Calculated properties

With vdW-DF3-opt1, we obtain for Hf5Ge3 (P63/mcm) a density of states within about 0.4 eV of the Fermi level of 0.514 states/eV per atom.
With MS1, we obtain for Zr2TiNb3N6 (P3m1, No. 156) a density of states within about 0.4 eV of the Fermi level of 0.341 states/eV per atom.
Calculations on WMoSeTe3 (Pmn21, No. 31) with DFT-LDA yield an electron effective mass of 0.58 m_e.
With HISS, we obtain for AgPS (Pnma, No. 62) a theoretical band gap of 1.24 eV.
Calculations on a Sn_Te (q = 0) center (7-fold site) in Cs2BaSn2Te4 (C2/m, No. 12) (cell size N_atoms = 27) with TASK yield a net spin moment of the cell of 2 μB and a largest spin moment on one atom of 0.749 μB.
With r²SCAN, we obtain for a Pb_In center in InFeF3 (Pm-3m, No. 221) (substitution level 1/8) a lattice constant a of 4.164 Å, a mean distance from the doped site to its 12 nearest neighbours of 2.777 Å and a change in volume per atom of 0.858 %.
With r²SCAN, we obtain for a Va_O (q = 0) center (next to 1 Nb and 1 W) in VNbW2O10 (P4mm, No. 99) (relative to the pure elements, supercell of 28 atoms) a formation energy of 5.80 eV.
With WC, we obtain for ordered ScSe0.8S0.2 (I4/m, No. 87) (remark: doubtful: it includes the strain energy of another functional's geometry) a formation energy of -1.82 eV/atom.
Calculations on a B_Si center in Cu2ZnSiSe2Te2 (C2, No. 5) (substitution level 1/4) with GGA-PBEsol yield a substitution energy of 1.02 eV.
With GGA-PBEsol, we obtain for a Cu_Al (q = 0) center in CuAl2O4 spinel (relative to the pure elements, supercell of 28 atoms) (remark: doubtful) a formation energy of 6.33 eV.
Calculations on Ni2AgTe3 (P-3m1, No. 164) with r²SCAN yield a density of states within about 0.4 eV of the Fermi level of 0.301 states/eV per atom.
Calculations on BaPt2Ga2 (P4/nmm, No. 129) with BEEF-vdW yield a density of states within about 0.4 eV of the Fermi level of 0.526 states/eV per atom.
Calculations on Ga8N2AsP3Sb2 (C2, No. 5) with HSE yield a density of 5.307 g/cm³, a mean distance to the nearest neighbour of 2.172 Å, a lattice constant a of 7.693 Å, a lattice constant b of 10.54 Å, a lattice constant c of 7.697 Å and a β of the conventional cell of 90.00 °.
With DD-r2SCANH, we obtain for a Va_S (q = 0) center (site 2 of 3) in CdZn3S3Se (Pmm2, No. 25) (cell size N_atoms = 32) a theoretical widest gap near the Fermi level of 2.993 eV and a theoretical gap between filled and empty levels of 2.993 eV.
With DFT-LDA, we obtain for the (110) surface of ScRhCoIn (F-43m) (11.0 Å film) (remark: doubtful: it includes the strain energy of another functional's geometry) a surface energy of 1.85 J/m2.
Calculations on La2NSeF (C2/m) with r²SCAN yield a volume of 22.1 Å³/atom.